Within detailed balance with unit sticking on RPBE//rev-vdW-DF2, AlH2(acac) adsorbed on Al/Ru-terminated RuAl(110) (acac: acetylacetonate) (remark: the same calculation in rev-vdW-DF2 missed its lab check on binding energies) is found to have a log10 k_des (s⁻¹) at 200 °C of -12.1, a log10 k_des (s⁻¹) at 300 °C of -6.9 and a log10 k_des (s⁻¹) at 400 °C of -3.3.

Within harmonic transition-state theory on RPBE//rev-vdW-DF2, the reaction Al(CH3)3* → Al(CH3)2* + CH3* on Mo(110) precovered with 2.9 (CH3)3CN per nm² (1.75 nm² cell) (remark: any barrier to entering the layer is left out; may be too fast, as any rise to the separated fragments isn't counted) is found to have a log10 of the reactive uptake coefficient at 300 °C, excluding site blocking by the layer of -22.7.

Within DFT-r2SCAN, Br-doped cubic ZnS (F-43m) with 6.25% of the S sites substituted (1.6×10²¹ cm⁻³) (periodically doped with neutral impurities, r2SCAN cell parameters from before doping, excluding SOC) (remark: not checked against measurements) is found to have a Fermi velocity relative to that of the undoped band, corrected for supercell zone folding of 1.02, a spectral weight of the unfolded band at the Fermi surface of 91 %, a proportion of the band's wavefunction weight on Br sites at E = E_F of 2.0 % and a contribution of the replaced host atom to the band at the Fermi surface before doping of 3.3 %.

Within DFT-HSE06, erbium at the zinc position in zinc-blende SZn (F-43m) (remark: this method missed its lab check) is found to have a most positive stable charge state of 1 e and a lower limit of the stable charge states of 0.00 e.

Ce on Ga's site in GaAl7N8 (Cm) (an ordered alloy) was studied in DFT-r2SCAN, where its r_min(Ce–N), charge state q = +1 equals 2.17 Å, its Ce dopant offset from the lattice site at q = +1 equals 0.05 Å, its r_min(Ce–N), charge state q = 0 equals 2.22 Å and its Ce dopant offset from the lattice site at q = 0 equals 0.02 Å.

Al substituting for W at the coincidence interface of tetragonal WSi2(110) with Ta-terminated WC-type TaN(0001) (lowest-energy site, one solute atom per 0.71 nm², 4:9 surface unit cell match, twist angle 0.2°, TaN strain 3.1% and 2.3%) was studied in DFT-r2SCAN (remark: an idealized interface, with no sites tried inside the TaN), where its minimum Al-Si distance from the solute equals 2.42 Å, its minimum Al-Ta distance from the solute equals 2.69 Å, its minimum Al-W distance from the solute equals 2.93 Å, its Al solute charge from Bader analysis equals 1.51 e and its Voronoi volume of the Al solute equals 14.4 Å³.

Interstitial O next to interstitial O in HfO2 (Pca21) (charge +2, at a 3-fold site of O, C1 symmetry, local vibrational mode: the 3rd highest of 3, mainly a stretch of O-O) was studied in DFT-r2SCAN, where its modal KE fraction (O neighbor, 1.48 Å from defect O) equals 0.48 and its share of the mode's kinetic energy (on the O with the 3rd shortest nearest-neighbour distance of the defect's 3) equals 0.47.

The etch step (*Si)2(*SiH)SiF + HF(g) + H2O(g) → (*Si)2SiF2 + *SiH2 + H2O(g) (HF breaking the Si-Si dimer bond, with H2O as the proton's relay) on Si(100)-(2×1) passivated with one H per dimer atom (two per dimer) (1.18 nm² surface cell) was studied in transition-state theory on rev-vdW-DF2//r2SCAN+rVV10 (remark: r2SCAN+rVV10 missed its lab check on barriers), where its log10(k/s⁻¹) from the adsorbed state at 25 °C equals -6.4 and its log10(k/s⁻¹) from the adsorbed state at 250 °C equals 1.2.